TaRu5Si4 [P4/mmm, #123], +0.75% (110) biaxial strain
functional: SevenNet-0 (machine-learned potential)
total energy per atom referenced to zero strain: 1.275 meV atom⁻¹
direction-averaged in-plane stress σ_ip (positive for tension): 2.007 GPa